Simulation summary

formula & case & functional & remark & result \\
\hline
protonolysis reaction Ga(C2H5)2F(g) + HF(g) → Ga(C2H5)F2(g) + C2H6(g) & - & CCSD(T)//ωB97X-D3(BJ) & - & molar reaction enthalpy ΔrH at T = 298 K -99.9 kJ mol⁻¹ \\
gas-phase reaction of Pt(CH3)2(CO)2 with SiH2Cl2 giving the oxidative-addition product PtH(SiHCl2)(CH3)2(CO)2 & - & PBE0-D3(BJ)//ωB97X-D3(BJ) & the same calculation in ωB97M-V missed its lab check on transition metals' reaction enthalpies & molar reaction enthalpy ΔrH at T = 298 K 8.4 kJ mol⁻¹ \\
protonolysis reaction TaBr3I2(g) + HI(g) → TaBr2I3(g) + HBr(g) & - & PW6B95-D3(BJ)//ωB97X-D3(BJ) & the same calculation in ωB97M-V missed its lab check on transition metals' reaction enthalpies & molar reaction enthalpy ΔrH at T = 298 K 8.3 kJ mol⁻¹ \\
gas-phase reaction SiHCl3 + Si(CH3)3(N(CH3)2) → SiHCl2N(CH3)2 + SiCl(CH3)3 & - & ωB97M-V//ωB97X-D3(BJ) & not checked against measurements & molar reaction enthalpy ΔrH at T = 298 K -41.1 kJ mol⁻¹; molar Gibbs energy change on reaction at 100 °C and a pressure of 1 bar -43.5 kJ mol⁻¹; molar Gibbs energy change on reaction at 200 °C and a pressure of 1 bar -44.1 kJ mol⁻¹; molar Gibbs energy change on reaction at 300 °C and a pressure of 1 bar -44.6 kJ mol⁻¹; molar Gibbs energy change on reaction at 400 °C and a pressure of 1 bar -45.2 kJ mol⁻¹ \\
gas-phase formation of TaH3(CH3O)2 and AlH2(CH3O) from TaH2(CH3O)3 and AlH3 via ligand exchange & - & ωB97M-V//ωB97X-D3(BJ) & not checked against measurements & molar reaction enthalpy ΔrH at T = 298 K 1.8 kJ mol⁻¹; molar Gibbs energy change on reaction at 100 °C and a pressure of 1 bar -8.9 kJ mol⁻¹; molar Gibbs energy change on reaction at 200 °C and a pressure of 1 bar -11.9 kJ mol⁻¹; molar Gibbs energy change on reaction at 300 °C and a pressure of 1 bar -14.8 kJ mol⁻¹; molar Gibbs energy change on reaction at 400 °C and a pressure of 1 bar -17.8 kJ mol⁻¹ \\
protonolysis reaction Zr(CH3O)2Cl2(g) + CH3OH(g) → Zr(CH3O)3Cl(g) + HCl(g) & - & CCSD(T)//ωB97X-D3(BJ) & the same calculation in ωB97M-V missed its lab check on transition metals' reaction enthalpies & molar reaction enthalpy ΔrH at T = 298 K 20.4 kJ mol⁻¹ \\
gas-phase ligand exchange Ir(EtCp)(cod) + AlH3 → IrH(cod) + AlH2(EtCp) & cod: 1,5-cyclooctadiene & PW6B95-D3(BJ)//ωB97X-D3(BJ) & not checked against measurements & molar reaction enthalpy ΔrH at T = 298 K 137.4 kJ mol⁻¹ \\
gas-phase formation of HfH2Cl2 and AlH2Cl from HfHCl3 and AlH3 via ligand exchange & - & CCSD(T)//ωB97X-D3(BJ) & not checked against measurements & molar reaction enthalpy ΔrH at T = 298 K 49.9 kJ mol⁻¹ \\
gas-phase protolysis Ru(MeCp)2 + CH3OH → Ru(CH3O)(MeCp) + MeCpH & MeCpH: 1-methylcyclopentadiene & PBE0-D3(BJ)//ωB97X-D3(BJ) & the same calculation in ωB97M-V missed its lab check on transition metals' reaction enthalpies & molar reaction enthalpy ΔrH at T = 298 K 254.5 kJ mol⁻¹ \\
gas-phase ligand exchange CpRu(CO)2Et + GeH4 → CpRu(CO)2H + GeH3CH2CH3 & - & PW6B95-D3(BJ)//ωB97X-D3(BJ) & not checked against measurements & molar reaction enthalpy ΔrH at T = 298 K -48.1 kJ mol⁻¹ \\
protonolysis reaction SiF3NH2(g) + NH3(g) → SiF2(NH2)2(g) + HF(g) & - & ωB97M-V//ωB97X-D3(BJ) & - & molar reaction enthalpy ΔrH at T = 298 K 70.8 kJ mol⁻¹; molar Gibbs energy change on reaction at 100 °C and a pressure of 1 bar 75.7 kJ mol⁻¹; molar Gibbs energy change on reaction at 200 °C and a pressure of 1 bar 76.5 kJ mol⁻¹; molar Gibbs energy change on reaction at 300 °C and a pressure of 1 bar 76.9 kJ mol⁻¹; molar Gibbs energy change on reaction at 400 °C and a pressure of 1 bar 77.1 kJ mol⁻¹ \\
gas-phase protolysis Rh(EtCp)(chd) + CH3OH → Rh(CH3O)(chd) + EtCpH & EtCpH: 1-ethylcyclopentadiene, chd: 1,3-cyclohexadiene & PBE0-D3(BJ)//ωB97X-D3(BJ) & the same calculation in ωB97M-V missed its lab check on transition metals' reaction enthalpies & molar reaction enthalpy ΔrH at T = 298 K 174.4 kJ mol⁻¹ \\
O-atom transfer NiCl2(g) + N2O(g) → NiOCl2(g) + N2(g) & - & ωB97M-V//ωB97X-D3(BJ) & this method missed its lab check on transition metals' reaction enthalpies & molar reaction enthalpy ΔrH at T = 298 K 85.1 kJ mol⁻¹; molar Gibbs energy change on reaction at 100 °C and a pressure of 1 bar 74.7 kJ mol⁻¹; molar Gibbs energy change on reaction at 200 °C and a pressure of 1 bar 71.7 kJ mol⁻¹; molar Gibbs energy change on reaction at 300 °C and a pressure of 1 bar 68.5 kJ mol⁻¹; molar Gibbs energy change on reaction at 400 °C and a pressure of 1 bar 65.4 kJ mol⁻¹ \\
protonolysis reaction SiH2F2(g) + H2(g) → SiH3F(g) + HF(g) & - & PW6B95-D3(BJ)//ωB97X-D3(BJ) & - & molar reaction enthalpy ΔrH at T = 298 K 140.0 kJ mol⁻¹ \\
gas-phase insertion reaction of SiF2 with Ta(CH3)3Cl2 giving Ta(SiClF2)(CH3)3Cl & - & PW6B95-D3(BJ)//ωB97X-D3(BJ) & the same calculation in ωB97M-V missed its lab check on transition metals' reaction enthalpies & molar reaction enthalpy ΔrH at T = 298 K -75.3 kJ mol⁻¹ \\
gas-phase formation of Nb(CH3)3Cl2 and Al(CH3)2Cl from Nb(CH3)2Cl3 and Al(CH3)3 via ligand exchange & - & PW6B95-D3(BJ)//ωB97X-D3(BJ) & not checked against measurements & molar reaction enthalpy ΔrH at T = 298 K -20.6 kJ mol⁻¹ \\